Calculations on orthorhombic NiCa (Cmcm, orthorhombic) with r²SCAN yield a CIE L* of 76, an a* coordinate in CIELAB color space of 1, a CIE 1976 b* coordinate of -2 and a C* of 3.

With r²SCAN, we obtain for tetragonal AgY5Si2 (I4/mcm, tetragonal) a CIE L* of 73, an a* coordinate in CIELAB color space of 1, a CIE 1976 b* coordinate of 9 and a C* of 9.

With r²SCAN, we obtain for Ca3PtZn3 (C2/m) a CIE L* of 81, an a* coordinate in CIELAB color space of 3, a CIE 1976 b* coordinate of 2 and a C* of 4.

With r²SCAN, we obtain for Sr5Cu2Zn5 (C2/m) a CIE L* of 85, an a* coordinate in CIELAB color space of 1, a CIE 1976 b* coordinate of 10 and a C* of 10.

Calculations on cubic BiSr6O8 (Fm-3m, cubic) with r²SCAN yield a CIE L* of 43, an a* coordinate in CIELAB color space of -7, a CIE 1976 b* coordinate of 6 and a C* of 10.

With r²SCAN, we obtain for L12 Co3Ti a CIE L* of 85, an a* coordinate in CIELAB color space of -3, a CIE 1976 b* coordinate of 3 and a C* of 4.

With r²SCAN, we obtain for Ni5AlB2 (Immm) a CIE L* of 78, an a* coordinate in CIELAB color space of 5, a CIE 1976 b* coordinate of 5 and a C* of 6.

Calculations on monoclinic Sr2GeSbAs (P2_1/m, monoclinic) with r2SCAN+rVV10 yield a CIE L* of 66, an a* coordinate in CIELAB color space of 1, a CIE 1976 b* coordinate of -3 and a C* of 3.